Simulation summary

Compound, System, Method, Remark, Energy of the segregated solute minus that of the solute on a substitutional site in bulk Al [eV]
Cu at the Σ3 (111)[1-10] symmetric tilt grain boundary in fcc Al, "substituting for Al on the boundary plane, one solute atom per 0.83 nm²", r2SCAN meta-GGA, this method missed its lab check, 0.01